| crystal | space group | theory | film extinction coefficient at 365 nm | Re(ñ) of the film at 365 nm |
|---|---|---|---|---|
| Mn2FeTaO6 | R3 | r²SCAN+U with the gap of HSE06, with independent particles | 0.34 | 2.20 |
| Sc5SbTe4 | R-3m | r²SCAN+rVV10, with independent particles | 1.45 | 2.75 |
| Ti4TaC4 | I4/m | r²SCAN, with independent particles | 2.20 | 2.88 |
| SbSiTe3 | R-3 | r²SCAN with the gap of HSE06, with independent particles | 3.54 | 2.78 |
| Fe2Co2Ge | R-3m | r²SCAN, with independent particles | 2.74 | 2.42 |
| TbPd2Cu3 | P6/mmm | r²SCAN, with independent particles | 2.66 | 1.71 |
| Au2HfIn | Fm-3m | r²SCAN, with independent particles | 2.45 | 2.15 |
| kagome CoSn | - | r²SCAN, with independent particles | 2.16 | 3.21 |
| Ca16Zr9Ta7O41N7 | P1 | r²SCAN with the gap of HSE06, with independent particles | 0.00 | 2.37 |
| InCr4Se8 | F-43m | r²SCAN, with independent particles | 1.61 | 2.92 |
| Ti2VO4 | C2/m | r²SCAN+U with the gap of HSE06, with independent particles | 0.49 | 1.95 |
| luzonite-type In0.75Ga0.25As | P-43m | r²SCAN+rVV10 with the gap of HSE06, with independent particles | 1.40 | 3.37 |
| Tb2MgNi2 | P4/mbm | r²SCAN+rVV10, with independent particles | 2.85 | 1.51 |
| YIr2P | Pnma | r²SCAN, with independent particles | 2.20 | 2.80 |
| stannite-type Cu2ZnSiTe4 | - | r²SCAN with the gap of HSE06, with independent particles | 1.12 | 4.02 |
| Sc8TiN6 | R-3 | r²SCAN, with independent particles | 0.90 | 1.93 |
| MnFeB3 | Cmcm | r²SCAN, with independent particles | 2.22 | 2.53 |
| Li9SrAl3 | C2/m | r²SCAN, with independent particles | 2.40 | 1.14 |
| Sc4GeS2 | Cmcm | r²SCAN, with independent particles | 2.05 | 2.21 |
| V3W | Fm-3m | r²SCAN, with independent particles | 3.21 | 3.58 |
| CuZn5 | P-62m | r²SCAN+rVV10, with independent particles | 4.39 | 1.43 |
| Li2CdSn | Fm-3m | r²SCAN, with independent particles | 3.09 | 0.91 |
| Ra2Mn2Sb2O | P6_3/mmc | r²SCAN+rVV10 with the gap of HSE06, with independent particles | 1.74 | 2.70 |
| Y8C3N | R-3m | r²SCAN+rVV10, with independent particles | 1.44 | 2.26 |